GAM predicts that Hf<sub>2</sub>CB (space group #129) has a theoretical energy band gap of 0.00 eV.